Compound  System  Theory  Remark  Result
cubic indium oxide  magnesium replacing indium paired with nitrogen replacing oxygen  PBE0  -  binding energy Eb ((Mg_{In}-N_{O})²⁺ formed from Mg_{In}⁻ + N_{O}³⁺, positive if bound) 2.28 eV; binding energy Eb ((Mg_{In}-N_{O})⁺ formed from Mg_{In}⁻ + N_{O}²⁺, positive if bound) 1.60 eV; binding energy Eb ((Mg_{In}-N_{O})⁻ formed from Mg_{In}⁻ + N_{O}⁰, positive if bound) -0.12 eV
magnesium oxide  platinum interstitial  DD-RSH-CAM  further charges may be stable  (4+/2+) CTL above the VBM 1.85 eV; (4+/2+) CTL below the CBM 6.72 eV; (2+/+) CTL above the VBM 3.90 eV; (2+/+) CTL below the CBM 4.67 eV; (+/0) CTL above the VBM 4.09 eV; donor ionization energy (+/0) 4.47 eV